First-principles data

Within PBEsol, a (1 1 0)-oriented rock-salt SnSb surface (Fm-3m, No. 225) (t_film = 12.9 Å) is found to have a work function of 4.38 eV.

Within PBEsol, a (0 1 0)-oriented PdPtSi2 surface (P21/m, No. 11) (t_film = 5.3 Å) is found to have a work function of 4.84 eV.

a (1 1 0)-oriented δ-TiH2 surface (Fm-3m, No. 225) (t_film = 13.9 Å) was studied in r²SCAN+rVV10, where its work function equals 3.22 eV.

A nanosheet of YCI (C2/m, No. 12) (layer number N = 1) was studied in rev-vdW-DF2, where its work function equals 4.57 eV.